With r2SCAN+rVV10, we obtain for ScPd5Sn [P4/mmm, no. 123] a shear modulus of 59 GPa and a Young's modulus of 156 GPa.